compound, case, theory, remark, "r_min(Be–P), charge state q = +1 [Å]", "off-center distance of the Be dopant, charge state +1 [Å]"
c-boron monophosphide, Be_B, hybrid DFT (HSE06), this charge state isn't settled, 2.01, 0.03